First-principles data

monoclinic Cu2Al2SeS3 in C2, +2% [010] uniaxial strain / r2SCAN+D3(BJ) / computed band gap: 2.01 eV